Computed values

Q: What does DFT-PBE give for tetragonal CaLaO<sub>4</sub>Sc (No. 107) (remark: doubtful)?
A: The hole mass (harmonic mean over directions) is 0.934 m_e.

Q: What does revPBE give for 2H-AlN?
A: The hole mass (harmonic mean over directions) is 0.680 m_e.

Q: What does RPBE give for trigonal As<sub>2</sub>GaSc (No. 156)?
A: The hole mass (harmonic mean over directions) is 0.219 m_e.

Task: estimate the rVV10 result for SnO (Pmn21) (-1% biaxial strain in the (010) plane).
Answer: hole mass (harmonic mean over directions) 0.938 m_e, energy relative to the unstrained cell 1.094 meV/atom and mean in-plane stress, positive in tension -0.744 GPa

Task: estimate the DFT-PBE result for cubic O<sub>4</sub>SiTi (No. 216) (remark: doubtful).
Answer: hole mass (harmonic mean over directions) 1.652 m_e

Task: estimate the DFT (LDA) result for ScInBi2O6 (R3) (+2.25% shear strain between [0001] and [11-20]).
Answer: hole mass (harmonic mean over directions) 3.412 m_e

Q: What does SCAN give for Li6NAs (P-6m2)?
A: The hole mass (harmonic mean over directions) is 0.481 m_e.

Task: estimate the DFT-PBEsol result for WMoO6 (Cmm2) (+3% uniaxial strain along [001], other dimensions held) (remark: doubtful).
Answer: hole mass (harmonic mean over directions) 1.549 m_e

Task: estimate the DFT (LDA) result for cubic NaO<sub>3</sub>Ta (No. 221) (sheared by +1.5% between the [110] and [001] axes) (remark: doubtful).
Answer: hole mass (harmonic mean over directions) 1.579 m_e

Q: What does r²SCAN+D3(BJ) give for BiSbI (Cm) (remark: doubtful: the gap is so narrow that the bands may be inverted)?
A: The hole mass (harmonic mean over directions) is 0.347 m_e.

Q: What does DFT (r2SCAN) give for monoclinic Ge<sub>5</sub>N<sub>8</sub>Sn (No. 6) ((100) in-plane biaxial strain of +0.5%) (remark: doubtful)?
A: The hole mass (harmonic mean over directions) is 8.345 m_e.

Q: What does r²SCAN+rVV10 give for Na2TaNbO6 (R-3) (-1% uniaxial strain along [0001]) (remark: doubtful)?
A: The hole mass (harmonic mean over directions) is 3.344 m_e.

Task: estimate the PBEsol+D3 result for trigonal S<sub>3</sub>SeSn<sub>2</sub> (No. 156) ((0001) in-plane biaxial strain of -2.4%).
Answer: hole mass (harmonic mean over directions) 0.463 m_e

Q: What does mBJ give for InScO3 (Cm) (on the lattice of InGaO3)?
A: The hole mass (harmonic mean over directions) is 2.005 m_e.

Q: What does DFT-PBE give for rhombohedral FeLaO<sub>6</sub>Sc<sub>2</sub> (No. 146)?
A: The hole mass (harmonic mean over directions) is 3.486 m_e and the largest spin moment on one atom is 4.153 μB.

Q: What does GFN1-xTB (tight binding) give for rhombohedral C<sub>7</sub>Si<sub>6</sub>Sn (No. 160) (+1.5% [11-20] uniaxial strain)?
A: The hole mass (harmonic mean over directions) is 1.703 m_e.

Q: What does DFT-PBEsol give for GaAlO3 (R32) (-2.4% biaxial strain in the (11-20) plane) (remark: doubtful)?
A: The hole mass (harmonic mean over directions) is 1.637 m_e.

Q: What does rVV10 give for trigonal C<sub>8</sub>GeSi<sub>7</sub> (No. 156)?
A: The hole mass (harmonic mean over directions) is 0.620 m_e.

Q: What does DFT-PBEsol give for trigonal AlInP<sub>2</sub> (No. 156)?
A: The hole mass (harmonic mean over directions) is 0.257 m_e.

Q: What does DFT-PBEsol give for HfZr3O8 (Pmm2) (+0.8% biaxial strain in the (100) plane) (remark: doubtful)?
A: The hole mass (harmonic mean over directions) is 1.203 m_e.

Q: What does vdW-DF-C09 give for a sheet of ZrSSe (+0.8% biaxial strain in its plane)?
A: The hole mass (harmonic mean over directions) is 0.200 m_e, the energy relative to the unstrained cell is 1.460 meV/atom and the mean in-plane stress, positive in tension is 0.722 N/m.

Task: estimate the r²SCAN+rVV10 result for tetragonal BiGe<sub>2</sub>KO<sub>6</sub> (No. 121) (in the KBiHf<sub>2</sub>O<sub>6</sub> lattice).
Answer: hole mass (harmonic mean over directions) 1.587 m_e

Q: What does SCAN give for monoclinic O<sub>9</sub>Pb<sub>3</sub>Sn<sub>2</sub>Ti (No. 6)?
A: The hole mass (harmonic mean over directions) is 0.838 m_e.

Q: What does DFT (LDA) give for rhombohedral Br<sub>3</sub>Cs<sub>2</sub>F<sub>3</sub>In<sub>2</sub> (No. 160)?
A: The hole mass (harmonic mean over directions) is 1.238 m_e.

Task: estimate the mBJ result for ScGa2BN4 (Pm) (remark: doubtful).
Answer: hole mass (harmonic mean over directions) 1.820 m_e

Task: estimate the DFT-PBE result for cotunnite (Cl<sub>2</sub>Pb).
Answer: hole mass (harmonic mean over directions) 2.061 m_e

Task: estimate the DFT (LDA) result for tetragonal CuScSe<sub>4</sub>Zn<sub>2</sub> (No. 121).
Answer: hole mass (harmonic mean over directions) 0.810 m_e, shear modulus (Hill average) 18.85 GPa, Young's modulus (Hill average) 51.96 GPa, elastic constant C11 85.43 GPa and elastic constant C12 59.98 GPa

Q: What does r²SCAN+D3(BJ)-ATM give for hexagonal BiC<sub>2</sub>Nb (No. 186) (2 GPa) (remark: doubtful)?
A: The hole mass (harmonic mean over directions) is 0.373 m_e.

Q: What does DFT-PBEsol give for rhombohedral SSeZn<sub>2</sub> (No. 160) (3 GPa)?
A: The hole mass (harmonic mean over directions) is 0.285 m_e.

Q: What does DFT (r2SCAN) give for tetragonal K<sub>3</sub>O<sub>8</sub>Ta (No. 121) ((001) in-plane biaxial strain of +1.5%) (remark: doubtful: two programs disagree under PBEsol)?
A: The hole mass (harmonic mean over directions) is 4.088 m_e.

Q: What does DFT-PBEsol give for rhombohedral MgO<sub>3</sub>Zn<sub>2</sub> (No. 146) (5 GPa)?
A: The hole mass (harmonic mean over directions) is 0.715 m_e.

Task: estimate the DFT-PBE result for GeSc2Se2Te2 (Imm2) (remark: doubtful).
Answer: hole mass (harmonic mean over directions) 0.285 m_e